tetragonal Sr₂ZrHfO₆ (I4/m, No. 87) by GGA-PBEsol -> volume 14 Å³ per atom
tetragonal In₃Ga₂AlAs₆ (P-4m2, No. 115), +2.4% uniaxial deformation along [100] by GGA-PBEsol -> volume 26 Å³ per atom